Computed values

formula, case, theory, remark, result
decomposition of chemisorbed or physisorbed CHCCHCC to surface-bound CCCHCC and H on Al/Co-terminated CoAl(110), -, harmonic transition-state theory on rev-vdW-DF2, this method missed its lab check on barriers, "log10 of the forward rate constant in s⁻¹ at 200 °C 3.6; log10 of the forward rate constant in s⁻¹ at 300 °C 5.3; log10 of the forward rate constant in s⁻¹ at 400 °C 6.6; log10 of the reverse rate constant in s⁻¹ at 300 °C, per site at unit coverages 5.7"
the reaction Ru(Me-amd)2(CO)2* → Ru(CH3NC(CH3)NCH2)(Me-amd)(CO)2* + H* on Ru(0001) precovered with 10.1 H per nm², "1.59 nm² cell, Me-amd: N,N'-dimethylacetamidinate", harmonic transition-state theory on RPBE//rev-vdW-DF2, "the search may have missed a lower arrangement of the layer; may be too fast, as any rise to the separated fragments isn't counted; the reactant is unbound in this method, so this means little", log10 of the forward rate constant in s⁻¹ at 200 °C 4.1; log10 of the forward rate constant in s⁻¹ at 300 °C 5.5; log10 of the forward rate constant in s⁻¹ at 400 °C 6.6
CH3N(CH)NH2* dissociation into CH3NCH* and NH2* on Co(0001), -, harmonic transition-state theory on optB88-vdW//rev-vdW-DF2, the same calculation in rev-vdW-DF2 missed its lab check on barriers, "log10 of the forward rate constant in s⁻¹ at 200 °C 10.3; log10 of the forward rate constant in s⁻¹ at 300 °C 10.8; log10 of the forward rate constant in s⁻¹ at 400 °C 11.2; log10 of the reverse rate constant in s⁻¹ at 300 °C, per site at unit coverages -4.7"
decomposition of chemisorbed or physisorbed CH2CCHC to surface-bound CHCCHC and H on Al/Ir-terminated IrAl(110), -, harmonic transition-state theory on optB88-vdW//rev-vdW-DF2, the same calculation in rev-vdW-DF2 missed its lab check on barriers, "log10 of the forward rate constant in s⁻¹ at 200 °C 5.5; log10 of the forward rate constant in s⁻¹ at 300 °C 7.0; log10 of the forward rate constant in s⁻¹ at 400 °C 8.0; log10 of the reverse rate constant in s⁻¹ at 300 °C, per site at unit coverages 4.3"
SiH3SiH* → SiH3* + SiH* on the Si-terminated (10-11) surface of hexagonal MoSi2, -, harmonic transition-state theory on rev-vdW-DF2, this method missed its lab check on barriers; the surface itself rearranges; an earlier saddle may be higher, log10 of the forward rate constant in s⁻¹ at 200 °C 7.3; log10 of the forward rate constant in s⁻¹ at 300 °C 8.4; log10 of the forward rate constant in s⁻¹ at 400 °C 9.1
the reaction BCl* + H* → HCl* + B* on Mo(321), -, harmonic transition-state theory on RPBE//rev-vdW-DF2, "only an estimate, as no saddle converged", "log10 of the forward rate constant in s⁻¹ at 200 °C, per site at unit coverages -17.5; log10 of the forward rate constant in s⁻¹ at 300 °C, per site at unit coverages -12.0; log10 of the forward rate constant in s⁻¹ at 400 °C, per site at unit coverages -8.2; log10 of the reverse rate constant in s⁻¹ at 300 °C, per site at unit coverages 4.7"
elementary step CH2C* → CH2* + C* on the Ni termination of δ-Ni2Si(100) in the b < a < c cell setting, -, harmonic transition-state theory on RPBE//rev-vdW-DF2, -, "log10 of the forward rate constant in s⁻¹ at 200 °C -4.8; log10 of the forward rate constant in s⁻¹ at 300 °C -1.7; log10 of the forward rate constant in s⁻¹ at 400 °C 0.4; log10 of the reverse rate constant in s⁻¹ at 300 °C, per site at unit coverages 8.1"
the reaction CH2NH* → CH2* + NH* on Si-terminated TaSi2(10-12), -, harmonic transition-state theory on optB88-vdW//rev-vdW-DF2, the same calculation in rev-vdW-DF2 missed its lab check on barriers; the surface itself rearranges, "log10 of the forward rate constant in s⁻¹ at 200 °C 3.8; log10 of the forward rate constant in s⁻¹ at 300 °C 5.5; log10 of the forward rate constant in s⁻¹ at 400 °C 6.7; log10 of the reverse rate constant in s⁻¹ at 300 °C, per site at unit coverages -4.3; log10 γ at 300 °C, γ = reaction probability per gas-surface collision 0.0"
Al(C2H5)3Cl* → Al(C2H5)2Cl* + C2H5* on Al-terminated Al3Ta(110), -, harmonic transition-state theory on rev-vdW-DF2, "this method missed its lab check on barriers; only an estimate, as no saddle converged", "log10 of the forward rate constant in s⁻¹ at 200 °C 8.4; log10 of the forward rate constant in s⁻¹ at 300 °C 9.2; log10 of the forward rate constant in s⁻¹ at 400 °C 9.8; log10 of the reverse rate constant in s⁻¹ at 300 °C, per site at unit coverages 4.1"
Rh(CH3)(CO)2* + H* -> Rh(CO)2* + CH4* on Rh (211), -, harmonic transition-state theory on rev-vdW-DF2, this method missed its lab check on barriers, "log10 of the forward rate constant in s⁻¹ at 200 °C, per site at unit coverages 5.2; log10 of the forward rate constant in s⁻¹ at 300 °C, per site at unit coverages 6.6; log10 of the forward rate constant in s⁻¹ at 400 °C, per site at unit coverages 7.6; log10 of the reverse rate constant in s⁻¹ at 300 °C, per site at unit coverages 6.1"
Ti(HBr)(NH2)Br3* fragmentation step giving Ti(NH2)Br3* + HBr* on a TiN(100) slab with an N/Ti mixed termination, -, harmonic transition-state theory on r2SCAN+rVV10//rev-vdW-DF2, "the same calculation in rev-vdW-DF2 missed its lab check on barriers; a bond is so stretched that an adsorbate may be little more than its pieces; freeing the products takes more than this barrier; only an estimate, as no saddle converged; a reactant or product has no intact minimum", log10 of the forward rate constant in s⁻¹ at 200 °C 11.2; log10 of the forward rate constant in s⁻¹ at 300 °C 11.3; log10 of the forward rate constant in s⁻¹ at 400 °C 11.4
the reaction CH2NH2* → CHNH2* + H* on Si-terminated MnP-type RhSi(011) (axes b < a < c), -, harmonic transition-state theory on r2SCAN+rVV10//rev-vdW-DF2, the same calculation in rev-vdW-DF2 missed its lab check on barriers, "log10 of the forward rate constant in s⁻¹ at 200 °C 5.9; log10 of the forward rate constant in s⁻¹ at 300 °C 7.2; log10 of the forward rate constant in s⁻¹ at 400 °C 8.2; log10 of the reverse rate constant in s⁻¹ at 300 °C, per site at unit coverages 9.3"
surface reaction CHCC_ads → CHC_ads + C_ads at the Al/Sc-terminated (111) surface of Al3Sc, -, harmonic transition-state theory on optB88-vdW//rev-vdW-DF2, the same calculation in rev-vdW-DF2 missed its lab check on barriers; a much lower path may exist, log10 of the forward rate constant in s⁻¹ at 200 °C 0.5; log10 of the forward rate constant in s⁻¹ at 300 °C 2.6; log10 of the forward rate constant in s⁻¹ at 400 °C 4.2
Ta(HCl)(NH)Cl4* → Ta(NH)Cl4* + HCl* on the N-terminated ε-TaN(10-11) surface, -, harmonic transition-state theory on optB88-vdW//rev-vdW-DF2, "the same calculation in rev-vdW-DF2 missed its lab check on barriers; a lower path, on which other bonds change too, may exist; a reactant or product has no intact minimum; further bonds break past the saddle", log10 of the forward rate constant in s⁻¹ at 200 °C 5.5; log10 of the forward rate constant in s⁻¹ at 300 °C 6.8; log10 of the forward rate constant in s⁻¹ at 400 °C 7.7
elementary step *CH2CHC → *CHCHC + *H on the Ni/Si-terminated (010) facet of NiSi in the cell setting with b < a < c, -, harmonic transition-state theory on optB88-vdW//rev-vdW-DF2, the same calculation in rev-vdW-DF2 missed its lab check on barriers, "log10 of the forward rate constant in s⁻¹ at 200 °C -0.1; log10 of the forward rate constant in s⁻¹ at 300 °C 2.2; log10 of the forward rate constant in s⁻¹ at 400 °C 3.9; log10 of the reverse rate constant in s⁻¹ at 300 °C, per site at unit coverages 2.9"
elementary step Ti(CH3)Cl2* + AlH3Cl* → TiH(CH3)Cl2* + AlH2Cl* on Al-terminated Al3Ti(110), -, harmonic transition-state theory on r2SCAN+rVV10//rev-vdW-DF2, the same calculation in rev-vdW-DF2 missed its lab check on barriers; may include the slab's own magnetism, "log10 of the forward rate constant in s⁻¹ at 200 °C, per site at unit coverages 8.2; log10 of the forward rate constant in s⁻¹ at 300 °C, per site at unit coverages 9.0; log10 of the forward rate constant in s⁻¹ at 400 °C, per site at unit coverages 9.6"
the reaction Ti(CH3CH(CH3)O)* + H* → Ti* + CH3CH(CH3)OH* on Si-terminated C54-TiSi2(111), -, harmonic transition-state theory on rev-vdW-DF2, "this method missed its lab check on barriers; the saddle is only one stage's, and another may be higher; DFT didn't follow the whole path", "log10 of the forward rate constant in s⁻¹ at 200 °C, per site at unit coverages -8.2; log10 of the forward rate constant in s⁻¹ at 300 °C, per site at unit coverages -4.5; log10 of the forward rate constant in s⁻¹ at 400 °C, per site at unit coverages -1.9; log10 of the reverse rate constant in s⁻¹ at 300 °C, per site at unit coverages 11.7"
CHCCH* → CHC* + CH* on Al-terminated RuAl(100), -, harmonic transition-state theory on RPBE//rev-vdW-DF2, -, "log10 of the forward rate constant in s⁻¹ at 200 °C -4.4; log10 of the forward rate constant in s⁻¹ at 300 °C -1.5; log10 of the forward rate constant in s⁻¹ at 400 °C 0.6; log10 of the reverse rate constant in s⁻¹ at 300 °C, per site at unit coverages 7.8"
SiHOH* → OH* + SiH* on Si-terminated Mo3Si(110), -, harmonic transition-state theory on r2SCAN+rVV10//rev-vdW-DF2, the same calculation in rev-vdW-DF2 missed its lab check on barriers, "log10 of the forward rate constant in s⁻¹ at 200 °C 6.8; log10 of the forward rate constant in s⁻¹ at 300 °C 7.8; log10 of the forward rate constant in s⁻¹ at 400 °C 8.5; log10 of the reverse rate constant in s⁻¹ at 300 °C, per site at unit coverages 9.9"
SiCl2F* ⟶ SiClF* + Cl* at the Si-terminated (011) facet of PtSi (lattice constants b < a < c), -, harmonic transition-state theory on RPBE//rev-vdW-DF2, -, "log10 of the forward rate constant in s⁻¹ at 200 °C 6.0; log10 of the forward rate constant in s⁻¹ at 300 °C 7.2; log10 of the forward rate constant in s⁻¹ at 400 °C 8.0; log10 of the reverse rate constant in s⁻¹ at 300 °C, per site at unit coverages 5.5"
decomposition of chemisorbed or physisorbed CH2NH2 to surface-bound CHNH2 and H on Al/Rh-terminated RhAl(110), -, harmonic transition-state theory on rev-vdW-DF2, this method missed its lab check on barriers, "log10 of the forward rate constant in s⁻¹ at 200 °C 7.5; log10 of the forward rate constant in s⁻¹ at 300 °C 8.4; log10 of the forward rate constant in s⁻¹ at 400 °C 9.1; log10 of the reverse rate constant in s⁻¹ at 300 °C, per site at unit coverages 7.0"
CH3CH* → CH2CH* + H* on Ir(111), -, harmonic transition-state theory on r2SCAN+rVV10//rev-vdW-DF2, the same calculation in rev-vdW-DF2 missed its lab check on barriers, "log10 of the forward rate constant in s⁻¹ at 200 °C 10.7; log10 of the forward rate constant in s⁻¹ at 300 °C 11.1; log10 of the forward rate constant in s⁻¹ at 400 °C 11.4; log10 of the reverse rate constant in s⁻¹ at 300 °C, per site at unit coverages 7.3"
reaction MoH(NH2)Cp2* → Mo(NH2)Cp2* + H* on Mo/N-terminated β-Mo2N(001), -, harmonic transition-state theory on RPBE//rev-vdW-DF2, -, "log10 of the forward rate constant in s⁻¹ at 200 °C 8.2; log10 of the forward rate constant in s⁻¹ at 300 °C 9.1; log10 of the forward rate constant in s⁻¹ at 400 °C 9.7; log10 of the reverse rate constant in s⁻¹ at 300 °C, per site at unit coverages 9.7"
"C2H6(ads) → 2 CH3(ads) on IrSi(011) (Si termination, cell axes b < a < c)", -, harmonic transition-state theory on optB88-vdW//rev-vdW-DF2, the same calculation in rev-vdW-DF2 missed its lab check on barriers, "log10 of the forward rate constant in s⁻¹ at 200 °C -9.7; log10 of the forward rate constant in s⁻¹ at 300 °C -5.8; log10 of the forward rate constant in s⁻¹ at 400 °C -3.0; log10 of the reverse rate constant in s⁻¹ at 300 °C, per site at unit coverages -13.0; log10 γ at 300 °C, γ = reaction probability per gas-surface collision -17.1"